First-principles data

In2AsSb (space group P1), neutral Sb vacancy (site 1 of 2), 32-atom cell, from the pure elements by HSE06 (remark: doubtful: it includes the strain energy of another functional's geometry) -> energy of formation 2.70 eV
Tl3Al2GaSe4Te2 (space group Cm, #8) by r2SCAN+D3(BJ) -> average distance d_avg from Ga to the 4 nearest atoms 2.608 Å, average distance d_avg from Al to the 4 nearest atoms 2.515 Å
SnGeBi2Te5 (space group R3m), S substituting for Te (next to 6 Bi), 1 in 20 by LDA (remark: doubtful: it includes the strain energy of another functional's geometry) -> substitution energy -0.28 eV
rhombohedral LaCuO3, Zn substitutional on Cu (Zn(Cu)), 1 out of 8 by PBEsol (remark: doubtful) -> substitution energy -1.00 eV